Computed values

* clean (110) surface of molybdenum, reaction Ru(tmm)(CO)3 → C7H5O3Ru* + H* (by C-H scission; Ru(tmm)(CO)3 = tricarbonyl(trimethylenemethane)ruthenium) at a full inhibitor layer of trimethoxy(propyl)silane (bound by Si(nPr)(OMe)3 → SiC5H13O2* + CH2O* + ½ H2; 2.0 per nm²), 1.54 nm² supercell: optB88-vdW//r²SCAN+rVV10 (remark: not checked against measurements; an unconfirmed saddle) TS energy relative to separated reactants 0.36 eV, reaction barrier from the adsorbed state 1.21 eV, ΔE‡ shift of the TS level by the inhibitor (inhibited − uninhibited, best site on each) 4.65 eV
* gas-phase dissociative ionization e⁻ + GaH3(py) → GaH2(py) + H⁺ + 2 e⁻, py: pyridine: ωB97M-V//ωB97X-D3(BJ) (remark: not checked against measurements) thermodynamic threshold energy at 0 K 16.92 eV
* pseudomorphic Nb film on W(100): r²SCAN+rVV10 equibiaxial mismatch strain ε_xx = ε_yy relative to the film's own bcc (100) (tensile > 0) -4.0 %
* α-cristobalite SiO2(101) surface with 4.9 single silanol groups per nm², band of the bend of OH bonded to Hf and Si (one mode per cell) at the reacting site after the step O-H* + HfBr4 → O-HfBr3* + HBr, cell area 1.6 nm²: r²SCAN+rVV10 (remark: not checked against measurements; the product may have lower forms) out-of-plane IR intensity per cell 130 km/mol
* beta-trisilicon tetranitride, Mg substituting for Si (Mg_Si), charge 0, spin 1, about Cs symmetry, nucleus: N with 3 Si at 1.72 to 1.74 Å, 5.58 Å from the atom with the most spin, mean of 2 alike: HSE06 hybrid DFT site-projected net spin of p character (PAW sphere) 0.023 electrons
* gaseous N2H4, 10 Pa in 100 Pa N2: unimolecular rate theory on ωB97M(2)//PBE0-D3(BJ) (remark: the same calculation in ωB97M-V missed its lab check on main-group rates; faster routes may be missing) log10 of an upper bound on the total one-step unimolecular decomposition rate in s⁻¹ at 100 °C -24.8, log10 of an upper bound on the total one-step unimolecular decomposition rate in s⁻¹ at 200 °C -16.8, log10 of an upper bound on the total one-step unimolecular decomposition rate in s⁻¹ at 300 °C -11.7, log10 of an upper bound on the total one-step unimolecular decomposition rate in s⁻¹ at 400 °C -8.1, temperature for an upper-limit total one-step unimolecular decomposition rate of 0.01 s⁻¹ 695 °C
* HF on the unhydroxylated, clean rutile SnO2(110) slab, coverage 0.78 per nm², reacted: split into F (on Sn) and H (on O), 1 F-H bond opened: HSE06-D3//r²SCAN+rVV10 (remark: not checked against measurements; depends on the slab's thickness) adsorption energy with surface reaction, referenced to the gas-phase molecule (exothermic negative) -2.17 eV
* GaN (gallium mononitride) (P63mc), wurtzite-type, stretched along [10-10] with transverse and shear stresses relaxed to zero: RPBE true stress at 15% tensile strain 30.1 GPa, true stress at 16.5% tensile strain 30.7 GPa, true stress at 17% tensile strain 30.6 GPa, true stress at 17.5% tensile strain 30.5 GPa, true stress at 18.1% tensile strain 30.0 GPa, true stress at 18.8% tensile strain 29.1 GPa
* the aqueous cleavage of the In-N bond of InCl2(H2O)-NH2 (a cluster model of InN) by HCl, 3 further explicit waters, etchant at 1 mol/L, its parts already together, a path on which the metal first binds the new group: ωB97M-V/SMD//B3LYP-D4 (remark: this method missed its lab check; the change with temperature is unreliable; the metal has fewer neighbors than in many solids, so may react far more easily than its film; the metal may hold too few waters; ωB97M-V's barriers on metals are below measured ones) Δ‡G at 80 °C (greatest increase from the reactants or any preceding local minimum) 49.8 kJ/mol, log10 of the per-bond transition state theory rate in s⁻¹ at 80 °C with 1 M preformed etchant complex 5.5
* amorphous In-Zn-O with In:Zn = 1:2, O atom (bonded to 1 In and 3 Zn; to 1 In and 2 Zn without the defect; 3.51 Å from the defect) at interstitial H (charge -1; as a hydroxyl; nearest metals Zn at 2.5 Å, Zn at 2.5 Å, In at 2.5 Å, Zn at 2.6 Å and Zn at 2.8 Å): r2SCAN meta-GGA (remark: such values missed their lab check; a learned potential made the glass; metals trap two of the electrons, and in HSE06 such forms are almost never as stable as charge +1) ¹⁷O NMR quadrupolar coupling parameter C_Q 1.67 MHz, quadrupolar asymmetry parameter η_Q 0.75
* Si-terminated HfSi(210) slab with CHCHCCHCH adsorbed (bulk axes b < c < a): optB88-vdW//rev-vdW-DF2 (remark: the same calculation in rev-vdW-DF2 missed its lab check) formation energy ΔE_f with respect to gaseous CH4 and H2 5.10 eV
* gaseous SiMe2(OSiMe3)2⁺, doublet, cation of: octamethyltrisiloxane: ωB97X-D3(BJ) least positive Hirshfeld (stockholder) charge carried by any one CH3 group -0.07 e, highest q_Hirshfeld among the CH3 groups 0.29 e, least positive Hirshfeld charge at a single Si center 0.45 e, most positive silicon Hirshfeld atomic charge 0.56 e, least positive Hirshfeld charge at a single O center -0.35 e, most positive oxygen Hirshfeld atomic charge -0.32 e